Simulation summary

DFT-PBEsol gives neutral Mn on the Te site (Mn_Te) in Mn3SeTe2 (P-3m1) (24 atoms/cell) (remark: doubtful) a mean outward relaxation of the nearest neighbours around the defect of -0.404 angstrom and a greatest distance moved by any host atom of 0.663 angstrom.

DFT-PBE predicts that a neutral vacancy on the Zr sublattice (V_Zr) in ZrN (Cmcm) (biaxially strained by +2.25% in the (10-10) plane, cell of 32 atoms) has a mean outward relaxation of the nearest neighbours around the defect of 0.120 angstrom and a greatest distance moved by any host atom of 0.128 angstrom.